When carbon interstitial near the heterointerface of an amorphous HfO2 film on amorphous InGaZn4O7 (4.3 Å into the amorphous HfO2 from interface 1, bonded to 3 O at charge +4, bonded to 1 Hf + 2 O at charge +2) is calculated with DFT-HSE06 (remark: one site in one model; one charge is only metastable; includes a wider rearrangement of the stack; not converged with the cell's size; this method missed its lab check), the trap energy E_T − E_V for the +4/+3 transition, with respect to the a-InGaZn4O7 valence band is 4.12 eV, the thermodynamic transition level (+4/+3), energy below the conduction band minimum of amorphous InGaZn4O7 is -1.65 eV, the trap energy E_T − E_V for the +4/+3 transition, with respect to the a-HfO2 valence band is 3.95 eV, the thermodynamic transition level (+4/+3), energy below the conduction band minimum of amorphous HfO2 is 1.61 eV, the trap energy E_T − E_V for the +4/+2 transition, with respect to the a-InGaZn4O7 valence band is 3.26 eV and the thermodynamic transition level (+4/+2), energy below the conduction band minimum of amorphous InGaZn4O7 is -0.78 eV.